Simulation summary

r²SCAN+rVV10 predicts that the ligand transfer F* + Htfac → tfac* + HF (tfac = trifluoroacetylacetonate), which hands tfac to a top Hf atom (originally bonded to 5 F and 3 O) on fluorinated monoclinic HfO2(-111), with 18.3 F per nm² (1.31 nm² cell) (remark: the starting site has a lower form; the surface is metastable, as it has a lower form) has a zero-point correction to the activation barrier (from the adsorbed state) of -0.09 eV, a zero-point correction to the transition-state energy (relative to the separated reactants) of -0.03 eV, a zero-point correction to the adsorption energy before reaction of 0.06 eV and a zero-point correction to the reaction energy (from the separated reactants to the separated products) of -0.07 eV. r²SCAN+rVV10 predicts that the reaction O-H* + Si(OMe)4 + H2O → O-Si(OMe)3* + MeOH + H2O (first ligand exchange) on α-cristobalite SiO2(101) at a hydroxyl coverage of 4.9 nm⁻² (one OH per silanol Si) (in-plane supercell area of 1.63 nm²) (remark: the saddle covers only part of the step) has a zero-point correction to the activation barrier (from the adsorbed state) of -0.11 eV and a zero-point correction to the transition-state energy (relative to the separated reactants) of 0.02 eV. r²SCAN+rVV10 predicts that the ligand transfer F* + BCl3 → Cl* + BFCl2, which hands Cl to a top Zr atom (originally bonded to 5 F and 3 O; already with 1 Cl in place of as many F) on F-terminated m-ZrO2(-111) (18.0 F nm⁻²) (surface area of 1.33 nm² per cell) (remark: the starting surface has a lower form; the surface is metastable, as it has a lower form) has a zero-point correction to the activation barrier (from the adsorbed state) of 0.00 eV, a zero-point correction to the transition-state energy (relative to the separated reactants) of 0.02 eV and a zero-point correction to the adsorption energy before reaction of 0.01 eV. r²SCAN+rVV10 gives the reaction N-AlMeCl* + N2H4 → N-AlCl(NHNH2)* + CH4 (co-reactant's ligand exchange; following N-H* + AlMe2Cl → N-AlMeCl* + CH4; the grafted Al is bonded to one N and two NH2 of the surface) on β-Si3N4(0001) terminated with 6.0 NH2 and 6.0 NH groups per nm² (in-plane supercell area of 1.50 nm²) a zero-point correction to the activation barrier (from the adsorbed state) of -0.11 eV, a zero-point correction to the transition-state energy (relative to the separated reactants) of -0.06 eV, a zero-point correction to the adsorption energy before reaction of 0.05 eV and a zero-point correction to the reaction energy (from the separated reactants to the separated products) of -0.02 eV. r²SCAN+rVV10 gives the reaction SiH(NMe2)3 → SiH(NMe2)2* + NMe2* (dissociative adsorption) on bare α-Al2O3(0001) (in-plane supercell area of 1.37 nm²) a zero-point correction to the activation barrier (from the adsorbed state) of -0.02 eV, a zero-point correction to the transition-state energy (relative to the separated reactants) of 0.01 eV and a zero-point correction to the adsorption energy before reaction of 0.04 eV. r²SCAN+rVV10 gives the reaction PCl3(g) → PCl2* + Cl* (dissociative adsorption) at the two atoms of one dimer (bare Ge and bare Ge) on otherwise H-passivated Ge(001)-2×1 surface (A = 2.56 nm² per surface cell) a zero-point correction to the activation barrier (from the adsorbed state) of -0.03 eV, a zero-point correction to the transition-state energy (relative to the separated reactants) of 0.00 eV, a zero-point correction to the adsorption energy before reaction of 0.03 eV and a zero-point correction to the reaction energy (from the separated reactants to the product) of 0.03 eV. r²SCAN+rVV10 predicts that the etch step (*Si)2(*SiH)Si• + Cl2(g) → (*Si)2(*SiH)SiCl + Cl(g) (the dangling bond taking Cl from Cl2) on H-terminated Si(100)-(2×1) (one H per dimer atom) (simulation cell of 1.18 nm²) has a zero-point correction to the activation barrier (from the adsorbed state) of -0.01 eV. r²SCAN+rVV10 gives the reaction H* + H* → H2(g) (recombinative desorption) at facing atoms of two dimer rows (Ge-H and Sn-H) on otherwise uncovered germanium (001) surface with 2×1 periodicity (A = 2.56 nm² per surface cell) a zero-point correction to the activation barrier of -0.11 eV and a zero-point correction to the reaction energy (to the separated products) of -0.10 eV. r²SCAN+rVV10 gives the reaction Ga(CH3)2* → GaCH3* + CH3* (decomposition of an adsorbed fragment; the group's CH3 moves to a surface In atom that is bonded to its site, and its Ga atom bonds to a surface P atom that is two bonds from its site) at two bonded surface atoms (In-CH3 and P-Ga(CH3)2) on otherwise clean InP(110) (1.47 nm² cell) a zero-point correction to the activation barrier of -0.03 eV and a zero-point correction to the reaction energy of -0.01 eV.